We ran DFT-r2SCAN on Zr2Sc2GeS8 [C2/m, #12] and found that its average volume per atom is 23 Å3/atom.
When HfNiBa2O6 [P-3m1, #164] is calculated with r2SCAN+U, the average volume per atom is 15 Å3/atom.
When RuBa39O40 [P4/m, #83] is calculated with DFT-r2SCAN, the average volume per atom is 21 Å3/atom.
When C51S [R3, #146] is calculated with DFT-HSE06, the average volume per atom is 6 Å3/atom.